Cu2Sr4O7 [P21/c] by r2SCAN (remark: without LO-TO splitting) -> highest optical phonon frequency at Γ 688 cm-1